α-cristobalite SiO2(101) with 4.9 single silanols per nm², etch step (*O)2(*S)SiF + HF(g) + NH3(g) → (*O)2SiF2 + *SH + NH3(g) (HF breaking the Si-S back bond, with NH3 as the proton's relay; S in place of one of the site's O neighbours), 1.63 nm² cell | r²SCAN+rVV10 | zero-point correction to the transition-state energy (relative to the separated reactants) 0.11 eV | zero-point correction to the reaction energy (from the separated reactants to the separated products) 0.06 eV